Simulation summary

WAl2O6 (P42/mnm) / DFT-r2SCAN / net magnetic moment μ: 0.00 μB/atom
KRu4O8 (I4/m) / DFT-r2SCAN / net magnetic moment μ: 0.00 μB/atom
Mn4AlSnGe (P4/nmm) / DFT-r2SCAN (remark: the magnetic order is undecided) / net magnetic moment μ: 1.04 μB/atom
Mo3N2H (P63/mmc) / DFT-r2SCAN / net magnetic moment μ: 0.00 μB/atom